Computed values

| Formula | Symmetry | Case | Method | Remark | Result |
|---|---|---|---|---|---|
| indium arsenide (InAs) | - | Ta at the In position | r2SCAN+rVV10 with HSE06 band edges | a further charge may be stable; this method missed its lab check | highest stable charge 2 e; lowest stable charge 0.00 e |
| bixbyite In2O3 | Ia-3 | interstitial Au | DD-RSH-CAM | a lower state may be missing; a further charge may be stable; a charge may not be stable; the carriers may be the host's own; this method missed its lab check | highest stable charge 5 e |
| 3R-MoS2 | R3m | Si on S's site, on the 3a site with 3 Mo neighbours at a mean 2.40 Å | HSE06 | a lower state may be missing; a further charge may be stable | highest stable charge 0.00 e |
| Al₇BN₈ | Cm | Y at the Al position, ordered alloy, Wyckoff position 4b, coordinated by 4 N at an average distance of 1.90 Å | r2SCAN with HSE06 band edges | a further charge may be stable | highest stable charge 3 e |
| zinc oxide (ZnO) | - | K interstitial | HSE06 | a lower state may be missing; this method missed its lab check | highest stable charge 1 e; lowest stable charge 0.00 e |
| germanium (Ge) | - | substitutional Y | HSE06 | this method missed its lab check | highest stable charge 0.00 e; lowest stable charge -1 e |
| tetragonal germanium dioxide | - | Cr interstitial | r2SCAN with HSE06 band edges | a lower state may be missing; a further charge may be stable | highest stable charge 3 e; lowest stable charge 1 e |
| gallium phosphide (GaP) | - | O interstitial | HSE06 | a further charge may be stable; a charge may not be stable; a lower state may be missing; this method missed its lab check | highest stable charge 0.00 e; lowest stable charge -2 e |
| 2H-WSe2 | P63/mmc | Ir on W's site | DD-RSH-CAM | a further charge may be stable | highest stable charge 1 e |
| In4AsP3 | P-43m | Ge on P's site, an ordered alloy | r2SCAN+rVV10 with HSE06 band edges | this method missed its lab check | highest stable charge 0.00 e; lowest stable charge -1 e |
| zinc-blende GaAs | F-43m | interstitial K | HSE06 | a lower state may be missing; this method missed its lab check | highest stable charge 1 e; lowest stable charge 0.00 e |
| zirconia (ZrO₂) | Pca2₁ | Ti at the Zr position | r2SCAN with HSE06 band edges | the carriers may be the host's own; a charge may not be stable; this method missed its lab check | highest stable charge 2 e |
| rutile tin dioxide | - | As interstitial | HSE06 | a lower state may be missing; this method missed its lab check | highest stable charge 5 e; lowest stable charge 0.00 e |
| zinc blende silicon carbide | - | Ga at the C position | HSE06 | a charge may not be stable; not checked against measurements | highest stable charge 3 e |
| diamond cubic Si | Fd-3m | interstitial C | HSE06 | a lower state may be missing; this method missed its lab check | highest stable charge 1 e |
| YAG (YAG) | - | Si at the Al position, 24d Wyckoff site with 4 oxygen neighbors, average site–O distance 1.77 Å | HSE06 | a further charge may be stable; this method missed its lab check | highest stable charge 1 e; lowest stable charge 0.00 e |